Within r2SCAN, TiVRh (P2/c, #13) is found to have a shortest V–neighbor distance in the first coordination shell of 2.501 Å and a longest V–X distance (X = first-shell neighbor) of 3.277 Å.